DFT results

According to PW6B95-D3(BJ)//ωB97X-D3(BJ), the gas-phase reaction MoO2Br2 + Si(NH2)(OSiH3)3 → MoO2(NHSi(OSiH3)3)Br + HBr (second reactant: a molecular model of an amino group on oxide; surface modeled: silicon oxynitride) (remark: not checked against measurements; another of the model's groups binds in the highest saddle, which may lie too low) has an enthalpic barrier at 298 K from infinitely separated reactants along the singlet reaction path of 30.7 kJ/mol.